DFT results

| compound | space group | theory | average volume per atom [Å³/atom] |
|---|---|---|---|
| zirconium iridium germanide (Zr<sub>2</sub>IrGe<sub>2</sub>) | C2/m | DFT-r2SCAN | 18.1 |
| calcium gold phosphide (Ca<sub>2</sub>AuP) | R3m | r2SCAN+rVV10 | 26.5 |
| Mn3Ni5 | Cmmm | DFT-r2SCAN | 11.5 |
| MnAc<sub>6</sub>Ge<sub>2</sub>S<sub>14</sub> | P3 | r2SCAN+rVV10 | 25.4 |
| intermetallic NbCo<sub>2</sub>Rh | P4/mmm | DFT-r2SCAN | 13.0 |
| CoLi<sub>2</sub>GeO<sub>4</sub> | Pc | r2SCAN+U | 10.9 |
| C6H4N2O10Zn | C2/c | r2SCAN+rVV10 | 9.6 |
| mercury cobalt neptunium oxide (HgCoNpO<sub>6</sub>) | C2/c | r2SCAN+U | 13.6 |